Computed values

| compound | space group | system | functional | formation energy [eV per atom] | lab value |
|---|---|---|---|---|---|
| LaLuCu2O6 | Pmn21, no. 31 | - | r²SCAN+U | -2.23 | - |
| BiGa3O6 | P21/c, no. 14 | without spin polarization | r²SCAN+rVV10 | -1.90 | - |
| BaLa2Ga2As4 | P-1 | - | r²SCAN | -1.19 | - |
| NbPO5 | C2, no. 5 | - | r²SCANh | -2.44 | - |
| BeSiO3 | C2/m, no. 12 | - | r²SCAN | -2.86 | - |
| Hg5GaP2O | Pna21, no. 33 | - | r²SCAN+rVV10 | -0.39 | - |
| Mo9Ge | C2/m, no. 12 | - | PBEsol | -0.03 | - |
| Nb6InBi | Pm-3 | - | r²SCAN+rVV10 | -0.06 | - |
| Ti2SiO6 | P42/mnm, no. 136 | - | r²SCAN | -3.12 | - |
| La3As4 | P-1, no. 2 | - | r²SCAN+rVV10 | -1.54 | - |
| Sr2TiSiO6 | Pnma | no spin | r²SCAN | -3.27 | - |
| tetragonal SiS2 | I-42d | - | r²SCAN | -0.74 | SiS2 (Ibam): formation enthalpy -250.6 kJ/mol (298 K) |
| Ag3ScZrTe5 | Pm, no. 6 | - | r²SCAN+rVV10 | -0.68 | - |
| Au2SbO3 | P-1 | - | r²SCAN+rVV10 | -0.84 | - |
| LaIrCl | P-3m1 | - | r²SCAN+rVV10 | -1.67 | - |
| Gd3Ni2Pb | Cmcm, no. 63 | - | r²SCAN | -0.42 | - |
| Li24Zr6O19(O2)5 | Cm, no. 8 | - | r²SCAN+rVV10 | -2.44 | - |
| Cu3AlP2 | P3m1 | no spin | r²SCAN+rVV10 | -0.28 | - |
| o-Ni4B3 | - | - | r²SCAN | -0.28 | formation enthalpy -0.2652 eV/atom (orthorhombic, 298 K) |
| SrGeO2 | P1, no. 1 | - | r²SCAN | -2.30 | - |
| La2RhSe | R-3m, no. 166 | - | r²SCAN | -1.46 | - |
| HgVTe2 | P63/mmc, no. 194 | - | r²SCAN | -0.29 | - |
| Cu2NiO3 | P-1 | - | r²SCAN+U | -0.94 | - |
| Li8Sr4Fe4Al4As11P | Cmm2, no. 35 | - | r²SCAN | -0.81 | - |
| BaCdSbCl | P4/nmm, no. 129 | - | r²SCAN | -1.52 | - |
| Sn4WSiO9 | I-4 | - | r²SCAN | -1.83 | - |
| Ni3ScF15 | P63, no. 173 | - | r²SCAN | -2.10 | - |
| Mn2Ti3N5 | I4/mmm, no. 139 | - | r²SCAN | -1.40 | - |
| ZnCo4Fe6GeO16 | Cm, no. 8 | - | r²SCAN+U | -1.60 | - |
| Sc3ZrN | R3m | - | r²SCAN | -0.86 | - |
| NbCuSiSb | Cmcm, no. 63 | - | r²SCAN+rVV10 | -0.21 | - |
| AgGa4P3Se2 | C2, no. 5 | - | r²SCAN+rVV10 | -0.48 | - |